DFT results

Q: What does r2SCAN give for Ni7 Pd1 Pt3 (P1, No. 1)?
A: The mean Bader basin volume V_Bader of Ni is 10.5 Å³, the mean Bader basin volume V_Bader of Pd is 14.3 Å³ and the mean Bader basin volume V_Bader of Pt is 16.4 Å³.

Task: estimate the r2SCAN+U+rVV10 result for C4H8CrO5 (C2/c, No. 15).
Answer: mean Bader basin volume V_Bader of Cr 10.0 Å³, mean Bader basin volume V_Bader of H 5.3 Å³, mean Bader basin volume V_Bader of C 7.9 Å³ and mean Bader basin volume V_Bader of O 16.1 Å³

Task: estimate the r2SCAN result for La1 Pd1 Y1 Zn1 (Amm2, No. 38).
Answer: mean Bader basin volume V_Bader of La 24.8 Å³, mean Bader basin volume V_Bader of Y 18.6 Å³, mean Bader basin volume V_Bader of Pd 30.3 Å³ and mean Bader basin volume V_Bader of Zn 25.5 Å³

Task: estimate the r2SCAN+rVV10 result for Br5 K1 Pb2 (I4/mcm, No. 140).
Answer: mean Bader basin volume V_Bader of K 21.9 Å³, mean Bader basin volume V_Bader of Pb 23.8 Å³ and mean Bader basin volume V_Bader of Br 35.4 Å³

Task: estimate the r2SCAN+rVV10 result for Ag3 Br6 I2 Th1 (C2/m, No. 12).
Answer: mean Bader basin volume V_Bader of Ag 19.6 Å³, mean Bader basin volume V_Bader of Th 21.2 Å³, mean Bader basin volume V_Bader of I 41.2 Å³ and mean Bader basin volume V_Bader of Br 35.3 Å³

Task: estimate the r2SCAN+U result for Rb2CoF4 (I4/mmm).
Answer: mean Bader basin volume V_Bader of Rb 24.6 Å³, mean Bader basin volume V_Bader of Co 9.0 Å³ and mean Bader basin volume V_Bader of F 14.6 Å³

Q: What does r2SCAN give for YScIn (I4mm)?
A: The mean Bader basin volume V_Bader of Y is 22.1 Å³, the mean Bader basin volume V_Bader of Sc is 18.3 Å³ and the mean Bader basin volume V_Bader of In is 36.0 Å³.

Task: estimate the r2SCAN+U result for BaCuPd2F8 (P-1).
Answer: mean Bader basin volume V_Bader of Ba 24.9 Å³, mean Bader basin volume V_Bader of Cu 9.2 Å³, mean Bader basin volume V_Bader of Pd 17.9 Å³ and mean Bader basin volume V_Bader of F 13.6 Å³

Task: estimate the r2SCAN result for CaLaPd5P2 (P4/mmm).
Answer: mean Bader basin volume V_Bader of Ca 11.8 Å³, mean Bader basin volume V_Bader of La 19.3 Å³, mean Bader basin volume V_Bader of Pd 18.6 Å³ and mean Bader basin volume V_Bader of P 15.9 Å³

Task: estimate the r2SCAN result for As2 La4 O3 S6 (Iba2, No. 45).
Answer: mean Bader basin volume V_Bader of La 19.8 Å³, mean Bader basin volume V_Bader of As 23.5 Å³, mean Bader basin volume V_Bader of O 12.9 Å³ and mean Bader basin volume V_Bader of S 28.9 Å³

Task: estimate the r2SCAN result for Y6CAs2 (P21/c).
Answer: mean Bader basin volume V_Bader of Y 22.4 Å³, mean Bader basin volume V_Bader of C 20.4 Å³ and mean Bader basin volume V_Bader of As 34.5 Å³

Task: estimate the r2SCAN result for Ir3 Nb2 Ti1 (Cmmm, No. 65).
Answer: mean Bader basin volume V_Bader of Ti 8.8 Å³, mean Bader basin volume V_Bader of Nb 12.8 Å³ and mean Bader basin volume V_Bader of Ir 19.7 Å³

Q: What does r2SCAN give for Mn1 Rh4 Sc3 (R-3m, No. 166)?
A: The mean Bader basin volume V_Bader of Sc is 9.8 Å³, the mean Bader basin volume V_Bader of Mn is 12.1 Å³ and the mean Bader basin volume V_Bader of Rh is 21.4 Å³.

Q: What does r2SCAN+rVV10 give for TlGeF3 (P21/m)?
A: The mean Bader basin volume V_Bader of Tl is 28.3 Å³, the mean Bader basin volume V_Bader of Ge is 18.3 Å³ and the mean Bader basin volume V_Bader of F is 15.4 Å³.

Q: What does r2SCAN give for Al2 Au3 Cu2 (Immm, No. 71)?
A: The mean Bader basin volume V_Bader of Cu is 12.7 Å³, the mean Bader basin volume V_Bader of Au is 21.2 Å³ and the mean Bader basin volume V_Bader of Al is 7.8 Å³.

Task: estimate the r2SCAN result for Ba2 O6 Pd1 Th1 (Fm-3m, No. 225).
Answer: mean Bader basin volume V_Bader of Ba 23.2 Å³, mean Bader basin volume V_Bader of Pd 10.7 Å³, mean Bader basin volume V_Bader of Th 16.6 Å³ and mean Bader basin volume V_Bader of O 13.4 Å³

Task: estimate the r2SCAN+rVV10 result for Al1 Ga1 Hg1 Se2 Te2 (C2, No. 5).
Answer: mean Bader basin volume V_Bader of Hg 27.6 Å³, mean Bader basin volume V_Bader of Ga 16.4 Å³, mean Bader basin volume V_Bader of Al 7.4 Å³, mean Bader basin volume V_Bader of Te 40.5 Å³ and mean Bader basin volume V_Bader of Se 34.6 Å³

Q: What does r2SCAN give for Co3 Ir4 Ru1 (P4/mmm, No. 123)?
A: The mean Bader basin volume V_Bader of Co is 9.6 Å³, the mean Bader basin volume V_Bader of Ru is 12.5 Å³ and the mean Bader basin volume V_Bader of Ir is 15.6 Å³.

Q: What does r2SCAN+rVV10 give for C17H19MnO2 (P-1, No. 2)?
A: The mean Bader basin volume V_Bader of Mn is 9.4 Å³, the mean Bader basin volume V_Bader of H is 6.6 Å³, the mean Bader basin volume V_Bader of C is 9.1 Å³ and the mean Bader basin volume V_Bader of O is 19.7 Å³.

Task: estimate the r2SCAN result for Ti5AlGe3 (P63/mcm).
Answer: mean Bader basin volume V_Bader of Ti 11.5 Å³, mean Bader basin volume V_Bader of Ge 22.4 Å³ and mean Bader basin volume V_Bader of Al 16.2 Å³

Task: estimate the r2SCAN result for SrCu8As4 (I4/m).
Answer: mean Bader basin volume V_Bader of Sr 20.0 Å³, mean Bader basin volume V_Bader of Cu 12.4 Å³ and mean Bader basin volume V_Bader of As 22.2 Å³

Q: What does r2SCAN give for Co2 S3 (P-31c, No. 163)?
A: The mean Bader basin volume V_Bader of Co is 9.2 Å³ and the mean Bader basin volume V_Bader of S is 18.6 Å³.

Task: estimate the r2SCAN+rVV10 result for As6 Ba3 Hf1 Th2 (C2/m, No. 12).
Answer: mean Bader basin volume V_Bader of Ba 28.0 Å³, mean Bader basin volume V_Bader of Th 23.5 Å³, mean Bader basin volume V_Bader of Hf 15.6 Å³ and mean Bader basin volume V_Bader of As 35.3 Å³

Q: What does r2SCAN give for Au1 Ca8 P5 (I-4, No. 82)?
A: The mean Bader basin volume V_Bader of Ca is 14.3 Å³, the mean Bader basin volume V_Bader of Au is 37.2 Å³ and the mean Bader basin volume V_Bader of P is 37.3 Å³.

Q: What does r2SCAN+rVV10 give for ordered BaSe1.5S0.5 (P1, No. 1)?
A: The mean Bader basin volume V_Bader of Ba is 27.6 Å³, the mean Bader basin volume V_Bader of Se is 35.0 Å³ and the mean Bader basin volume V_Bader of S is 32.3 Å³.

Task: estimate the r2SCAN result for Zn7Ga5 (C2/m).
Answer: mean Bader basin volume V_Bader of Zn 15.1 Å³ and mean Bader basin volume V_Bader of Ga 17.0 Å³

Q: What does r2SCAN give for O6 Sb1 Ti1 Yb1 (P312, No. 149)?
A: The mean Bader basin volume V_Bader of Yb is 12.7 Å³, the mean Bader basin volume V_Bader of Ti is 6.8 Å³, the mean Bader basin volume V_Bader of Sb is 8.8 Å³ and the mean Bader basin volume V_Bader of O is 13.6 Å³.

Task: estimate the r2SCAN result for Be1 Cr2 Se4 (Fd-3m, No. 227).
Answer: mean Bader basin volume V_Bader of Be 2.6 Å³, mean Bader basin volume V_Bader of Cr 10.4 Å³ and mean Bader basin volume V_Bader of Se 27.7 Å³

Q: What does r2SCAN+rVV10 give for C16H16N6 (P21/c, No. 14)?
A: The mean Bader basin volume V_Bader of C is 8.6 Å³, the mean Bader basin volume V_Bader of H is 6.4 Å³ and the mean Bader basin volume V_Bader of N is 13.7 Å³.

Task: estimate the r2SCAN+rVV10 result for Se1 Te3 (P4/mmm, No. 123).
Answer: mean Bader basin volume V_Bader of Te 30.2 Å³ and mean Bader basin volume V_Bader of Se 26.9 Å³

Q: What does r2SCAN give for Ni1 Sn2 Zr6 (P-62m, No. 189)?
A: The mean Bader basin volume V_Bader of Zr is 18.5 Å³, the mean Bader basin volume V_Bader of Ni is 22.3 Å³ and the mean Bader basin volume V_Bader of Sn is 30.2 Å³.

Task: estimate the r2SCAN result for Fe1 Mn1 Ru1 V1 (F-43m, No. 216).
Answer: mean Bader basin volume V_Bader of V 9.8 Å³, mean Bader basin volume V_Bader of Mn 10.8 Å³, mean Bader basin volume V_Bader of Fe 12.8 Å³ and mean Bader basin volume V_Bader of Ru 18.1 Å³